Simulation summary

We ran optB88-vdW//rev-vdW-DF2 on Ir(CH2CHCH2)(CO)2* dissociation into Ir(CO)2* and CH2CHCH2* on Ir(111) (remark: this method puts whole depositions too far uphill) and found that its ΔE_rxn (species adsorbed separately) is 0.00 eV.

We ran RPBE//rev-vdW-DF2 on CCHCCHCH(C)O* + O* -> CCHCCCH(C)O* + OH* on Ru (10-15) (remark: not checked against measurements) and found that its ΔE_rxn (species adsorbed separately) is 0.63 eV.

We ran r2SCAN+rVV10//rev-vdW-DF2 on SiCHCH2* → CH2CH* + Si* on Cu(111) (remark: not checked against measurements) and found that its ΔE_rxn (species adsorbed separately) is 0.77 eV.

We ran optB88-vdW//rev-vdW-DF2 on CH3N(CH3)CHCN(CH3)CH3* + O* -> CH3N(CH2)CHCN(CH3)CH3* + OH* on Co (0001) (remark: not checked against measurements) and found that its ΔE_rxn (species adsorbed separately) is 0.28 eV.

When cyclo[C(CH2CH3)CH2CH2CHCHCH]* → cyclo[C(CH2CH3)CH2CHCHCHCH]* + H* on Mo(110) is calculated with rev-vdW-DF2 (remark: not checked against measurements), the ΔE_rxn (species adsorbed separately) is -0.54 eV.

When the reaction Ni(dmap)2* → Ni(dmap)* + dmap* on Si-terminated NiSi2(111) (dmap: 1-dimethylamino-2-propoxide) is calculated with optB88-vdW//rev-vdW-DF2 (remark: this method puts whole depositions too far uphill), the ΔE_rxn (species adsorbed separately) is -3.34 eV.

When Rh(c-CH2CH2CHCHCH2CHCHCH)* → Rh* + c-CH2CH2CHCHCH2CHCHCH* on Rh(211) is calculated with rev-vdW-DF2 (remark: this method puts whole depositions too far uphill), the ΔE_rxn (species adsorbed separately) is 0.02 eV.

When the reaction Ti(CH3CH(CH3)O)2(NH3)* → Ti(CH3CH(CH3)O)2(NH2)* + H* on N/Ti-terminated TiN(100) is calculated with optB88-vdW//rev-vdW-DF2 (remark: this method puts whole depositions too far uphill), the ΔE_rxn (species adsorbed separately) is -0.40 eV.

When CH3C(CH2)CH3* → CH3C(CH2)CH2* + H* on Al/Rh-terminated RhAl(110) is calculated with RPBE//rev-vdW-DF2 (remark: not checked against measurements), the ΔE_rxn (species adsorbed separately) is 0.05 eV.

We ran rev-vdW-DF2//r2SCAN+rVV10 on the reaction O-H* + PH2(tBu) → O-PH(tBu)* + H2 (PH2(tBu) = (tert-butyl)phosphine) on a-SiO2 with a surface OH coverage of 4.1 per nm² (A = 1.45 nm² per cell) (remark: not checked against measurements; one patch of a glass that a learned potential made; the slab has a lower form) and found that its adsorbed-product state energy with respect to the isolated reactants is -0.47 eV, its overall reaction energy, separated reactants to separated products is -0.42 eV and its ΔE_des (gaseous product) is 0.05 eV.

We ran rev-vdW-DF2 on SiBr* → Br* + Si* on the Si-terminated (10-12) surface of NbSi2 (remark: not checked against measurements) and found that its ΔE_rxn (species adsorbed separately) is -0.17 eV.

We ran optB88-vdW//rev-vdW-DF2 on the elementary step CH3CCH* → CH2CCH* + H* on the N-terminated (10-11) surface of ε-phase TaN (remark: not checked against measurements) and found that its ΔE_rxn (species adsorbed separately) is -0.83 eV.

We ran rev-vdW-DF2 on CH3CCHC(CH2)O* → CH3CCHCCH2* + O* on Co/Si-terminated CoSi(100) (remark: not checked against measurements) and found that its ΔE_rxn (species adsorbed separately) is -0.41 eV.

When the reaction CHCCH* → CHC* + CH* on W(110) is calculated with r2SCAN+rVV10//rev-vdW-DF2 (remark: not checked against measurements), the ΔE_rxn (species adsorbed separately) is -1.38 eV.

When the reaction Al(N(CH3)2)2(Cp)* → Al(N(CH3)2)2* + (Cp)* on Al/Co-terminated CoAl(110) is calculated with optB88-vdW//rev-vdW-DF2 (remark: this method puts whole depositions too far uphill; the program warned about an electronic state), the ΔE_rxn (species adsorbed separately) is -0.06 eV.

We ran optB88-vdW//rev-vdW-DF2 on the decomposition of adsorbed Al(acac)(CH3CH(CH2)CH3)2 to adsorbed Al(CH3CH(CH2)CH3)2 and adsorbed acetylacetonate on the Al/Ir-terminated (110) surface of IrAl (acac: acetylacetonate) (remark: this method puts whole depositions too far uphill) and found that its ΔE_rxn (species adsorbed separately) is 0.26 eV.